{"formula": "Sm2BeGa2O7(211) surface", "sg": "P-421m, tetragonal", "xc": "r2SCAN meta-GGA", "surface energy [J/m²]": 1.30}
{"formula": "lithium nickel oxide", "sg": "C2/m, monoclinic", "xc": "r2SCAN+U+rVV10", "net magnetic moment [μB per atom]": 0.00}
{"formula": "ZrBe8Sn7As12P4(110) surface", "sg": "P1, triclinic", "xc": "r2SCAN meta-GGA", "remark": "may be polar", "surface energy [J/m²]": 0.94}
{"formula": "Cu2ZrSn", "sg": "P63/mmc, hexagonal", "xc": "BEEF-vdW", "net magnetic moment [μB per atom]": 0.00}